Calculated properties

Compound & Space group & Case & Functional & m_Ge at the TS [μB] & Relaxation volume at the saddle point [Å3] & Shortest Ge–Ta separation in the transition-state geometry [angstrom] & Shortest Ge–Al separation in the transition-state geometry [angstrom] \\
\hline
AlTa2C & P63/mmc & vacancy-mediated germanium diffusion, substitutional on the Al site, paired with V_Al & DFT-r2SCAN & 0 & -0.7 & 2.78 & 3.09 \\